Task: estimate the PBEsol+D3(BJ) result for BaZn2SiGeO7 (P21/m, no. 11).
Answer: calculated bandgap energy 2.98 eV

Q: What does r²SCAN give for a neutral Ni vacancy (7-fold site) in SrNi3Si2 (P63/mmc) (36-atom cell)?
A: The DOS within ~0.4 eV of E_F is 0.460 states/eV per atom.